Computed values

Task: estimate the r²SCAN result for Ga on the N site in α-GaN (spin magnetic moments of 3 and 2 μB in charge states +1 and 0, respectively) (remark: this method missed its lab check).
Answer: transition level above valence band (+1/0) 1.57 eV and transition level below conduction band (+1/0) 0.79 eV

Task: estimate the HSE06 ΔSCF on r²SCAN+rVV10 geometries result for a C atom (in C7H11HfO2; bonded to 3 C and Hf) of the adsorbed product of the step O-Hf(MeCp)2(OMe)* + H2O → O-Hf(MeCp)(OH)(OMe)* + MeCpH (earlier: Hf(MeCp)2Me(OMe) binds at O-H and loses Me as CH4) on α-cristobalite SiO2(101) slab with single (Q3) silanols at a coverage of 4.9 nm⁻² (adsorbate coverage of 0.61 per nm²) (remark: not checked against measurements; the product may have lower forms).
Answer: core-level C 1s binding-energy shift (relative to C bonded to 3 C and Hf in gaseous Hf(MeCp)2Me(OMe)) 0.72 eV

Q: What does rev-vdW-DF2 give for the reaction CH3CH2C(O)CCHCCHCH* → CH3CH2C(O)CCHC* + C2H2* on Mo(110) (remark: not checked against measurements)?
A: The reaction energy (each species adsorbed separately) is -0.58 eV.

Q: What does rev-vdW-DF2//r²SCAN+rVV10 give for the reaction SiH3Cl(g) → SiH3* + Cl* (dissociative adsorption) at two neighbouring top atoms (bare Si and bare Si) on otherwise H-covered Si(111) (1.15 nm² cell) (remark: not checked against measurements)?
A: The adsorption energy before reaction (negative if bound) is -0.30 eV and the reaction energy (from the separated reactants to the product) is -2.65 eV.

Q: What does rev-vdW-DF2 give for the reaction SiHF2* → SiHF* + F* on Si-terminated NbSi2(10-12) (remark: this method missed its lab check)?
A: The activation barrier from the adsorbed reactant is 0.35 eV.

Task: estimate the r²SCAN+rVV10 result for a Ru monomer on Ir(100) (remark: this method missed its lab check on metal adatoms).
Answer: adsorption energy from the free atom (negative if bound) -6.127 eV

Q: What does HSE06 (relaxed in HSE06) give for H_i defect in amorphous In-Ga-Zn oxide, cation ratio In:Ga:Zn = 3:2:1 (174-atom cell, configuration 7) (remark: a learned potential made the glass; not checked against measurements; the RPA puts such levels lower in energy)?
A: The transition level below conduction band (+1/-1, between each charge's most stable site, counting only the hydride at -1) is -1.09 eV and the transition level below conduction band (+1/-1, between each charge's most stable site) is -0.60 eV.

Task: estimate the r²SCAN+rVV10 result for the removal of one surface atom as Cu(g) on initially bare Cu(110), after adsorbing 11.2 H per nm² (0.72 nm² cell) (remark: not checked against measurements; an upper bound).
Answer: removal energy (at the easiest site found, with any ligands taken from the surface) 4.59 eV

Task: estimate the ωB97X-D3(BJ) result for gaseous AlMe2(NSi2H6)⁻ (doublet, anion of: (disilylamido)dimethylaluminium).
Answer: Al-C distance (center to ligand) 2.006 Å, Al-N distance 1.909 Å, C-Al-C angle 112 degrees and C-Al-N angle 107 degrees

Task: estimate the ωB97X-D3(BJ) result for the transition state of the gas-phase protolysis CoCp(CO)2 + CH3OH → Co(CH3O)(CO)2 + CpH (on the singlet surface).
Answer: Co-C distance (breaking bond) 2.33 Å, Co-C Mayer bond order (breaking bond) 0.63, H-O distance (breaking bond) 1.40 Å, H-O Mayer bond order (breaking bond) 0.24, Co-O distance (forming bond) 1.87 Å and Co-O Mayer bond order (forming bond) 0.57

Task: estimate the HSE06 (relaxed in HSE06) result for interstitial H in amorphous In-Ga oxide (In:Ga = 1:1) (180-atom sample no. 6) (remark: a learned potential made the glass; not checked against measurements; the RPA puts such levels lower in energy).
Answer: transition level below conduction band (+1/-1, between each charge's most stable site, counting only the hydride at -1) -0.95 eV and transition level below conduction band (+1/-1, between each charge's most stable site) -0.68 eV

Task: estimate the r²SCAN result for a Ga-for-Sn substitution in cassiterite (SnO2) (q = -1) (remark: such values missed their lab check, which had only other elements).
Answer: initial-state Sn 3d binding-energy shift from the perfect crystal (mean over 2 atoms 3.1 Å from the defect's centre) -0.44 eV and initial-state Sn 3d binding-energy shift from the perfect crystal (mean over 3 atoms 3.7 Å from the defect's centre) -0.34 eV

Q: What does scalar-relativistic r²SCAN give for a pair of neutral Ca and Cu atoms in vacuum (lowest-energy state found, μ > 0 for Cu(δ+) polarity)?
A: The dipole moment (1.1 Å apart) is -5.73 D, the dipole moment (1.2 Å apart) is -5.93 D, the dipole moment (1.3 Å apart) is -6.00 D, the dipole moment (1.4 Å apart) is -6.02 D, the dipole moment (1.5 Å apart) is -6.05 D and the dipole moment (1.6 Å apart) is -0.61 D.

Task: estimate the HISS result for F on O's site in amorphous InGaZnO4 of low density (5.53 g/cm³) (at an O site originally bonded to Ga at 1.85 Å, Zn at 1.87 Å, Zn at 1.97 Å, Fermi level at the conduction band minimum, against ½F2 and ½O2) (remark: a learned potential made the glass; not checked against measurements; one site in one model; includes a lasting rearrangement of the glass).
Answer: formation energy (charge -1) 0.30 eV

Q: What does r²SCAN-D4//PBE0-D3(BJ) give for the gas-phase reaction SbMe2(OiPr) → SbMe2 + OiPr (remark: not checked against measurements)?
A: The bond dissociation enthalpy at 298 K is 279.7 kJ/mol.

Task: estimate the LC-ωPBE-D3(BJ)/SMD//B3LYP-D4 with no outer waters result for the aqueous conversion of [Mn(C3H4N2)(OH)(H2O)4]⁺ (distorted octahedral, sextet, ligand bound by 1 ring N, protonated at ring N) to [Mn(C3H4N2)(OH)(H2O)3]⁺ (trigonal bipyramidal, sextet, ligand bound by 1 ring N, protonated at ring N) (balanced by liquid water; ligand, in any protonation state: imidazole) (remark: not checked against measurements).
Answer: standard Gibbs energy change at 25 °C -10.7 kJ/mol

Task: estimate the r²SCAN result for RuAl in Pm-3m, #221 ([100] tensile test under a steady hydrostatic tensile preload of 2 GPa, otherwise free to deform, stress and strain zeroed after preloading).
Answer: true tensile stress (at 1% tensile strain) 2.30 GPa, true tensile stress (at 2.5% tensile strain) 5.54 GPa, true tensile stress (at 5% tensile strain) 10.5 GPa, true tensile stress (at 7.5% tensile strain) 14.9 GPa, true tensile stress (at 10% tensile strain) 18.7 GPa and true tensile stress (at 12.5% tensile strain) 22.1 GPa

Task: estimate the r²SCAN result for In-vacancy-assisted migration of In-site Ga in bixbyite In2O3 in Ia-3, #206 (path: the lowest for long-range travel, charge -3) (remark: a rival form or path lies close; not checked against measurements).
Answer: migration volume (positive if pressure raises the barrier) -0.2 Å³, slope of the migration barrier with tensile biaxial strain in the (001) plane (minimum over orientations) -127 meV/%, slope of the migration barrier with tensile biaxial strain in the (001) plane (maximum over orientations) 133 meV/%, slope of the migration barrier with tensile strain under uniaxial stress along [110] (minimum over orientations) -84 meV/% and slope of the migration barrier with tensile strain under uniaxial stress along [110] (maximum over orientations) 97 meV/%

Task: estimate the transition-state theory on rev-vdW-DF2//r²SCAN+rVV10 result for the reaction Mo(NtBu)2(NMe2)2 → Mo(NtBu)2(NMe2)* + NMe2* (Mo(NtBu)2(NMe2)2 = bis(tert-butylimido)bis(dimethylamido)molybdenum) on bare platinum(111) (1.07 nm² slab cell, gas phase at 10 Pa) (remark: this method missed its lab check on sticking probabilities; its electronic state is in doubt; the product can fall back, so it assumes a further step that takes 1 s; the saddle may be that of another motion).
Answer: log10 of the net rate per site in s⁻¹, ignoring competing reactions (150 °C) 2.9, log10 of the net rate per site in s⁻¹, ignoring competing reactions (250 °C) 2.5, log10 of the net rate per site in s⁻¹, ignoring competing reactions (350 °C) 2.2 and log10 of the net rate per site in s⁻¹, ignoring competing reactions (450 °C) 1.6

Task: estimate the ωB97M-V//r²SCAN+rVV10 result for the reaction HfCl* + 3 F* → Hf vacancy + HfF3Cl(g) at a top Hf atom (originally bonded to already come out onto the surface, 6.3 Å from its site, and has 6 F) on HfO2(-111) (monoclinic, fluorinated surface, 18.3 F/nm²) (1.31 nm² supercell with the surface rebuilt) (remark: not checked against measurements; the surface has many rebuilt forms, and lower ones may exist; the surface is metastable, as it has a lower form).
Answer: desorption energy of the etch product 2.92 eV

Task: estimate the r²SCAN result for an O atom (bonded to 4 In; 2.99 Å from the defect) (the lower in coupling of 2 such) at interstitial H (charge -1; as H on metal; nearest metals In at 1.8 Å, In at 2.1 Å, Ga at 2.9 Å, In at 3.6 Å and In at 3.7 Å) in amorphous mixed oxide of indium, gallium and zinc in the atomic proportions 10:1:1 (remark: such values missed their lab check; a learned potential made the glass; usually not the lowest form at this charge).
Answer: quadrupole coupling C_Q of ¹⁷O -1.19 MHz and field-gradient asymmetry η 0.84

Task: estimate the ωB97M-V//ωB97X-D3(BJ) result for the gas-phase dissociative ionization e⁻ + GaH2(NHMe) → GaH2 + NHMe⁺ (rearranged) + 2 e⁻ (remark: not checked against measurements).
Answer: thermochemical threshold energy at 0 K 9.60 eV

Task: estimate the binary-encounter-Bethe (BEB) theory on Hartree-Fock orbitals with an ωB97M-V threshold result for gaseous WCl3(NH2) (name: amidotrichlorotungsten) (remark: not checked against measurements; Hartree-Fock's electronic state may differ from DFT's).
Answer: electron-impact ionization rate coefficient (Maxwellian electrons, kT = 2 eV) 3.8e-16 m³/s, electron-impact ionization rate coefficient (Maxwellian electrons, kT = 3 eV) 3e-15 m³/s, electron-impact ionization rate coefficient (Maxwellian electrons, kT = 5 eV) 2e-14 m³/s and electron-impact ionization rate coefficient (Maxwellian electrons, kT = 10 eV) 1.1e-13 m³/s

Q: What does r²SCAN+rVV10 give for a wurtzite Al0.67Sc0.33N(0001) film sandwiched between Ti-terminated TiN(111) electrodes under short-circuit conditions (8 cation planes thick, ordered alloy with zigzag chains of the rarer cation, rock-salt TiN strained to fit the film, abrupt single-domain model, with 2/3 N added for each outermost cation at its top interface, at the top electrode) (remark: this method missed its lab check; the electrode is strained by up to 5.6%; an electrode reconstructed; includes any change in the interface's bonding)?
A: The change in the electron barrier on polarization switching (pointing away from the electrode minus toward it) is 0.10 eV, the change in the electron barrier on polarization switching (pointing away from the electrode minus toward it, scaled to a thick film) is 0.10 eV and the effective screening length is 0.004 Å.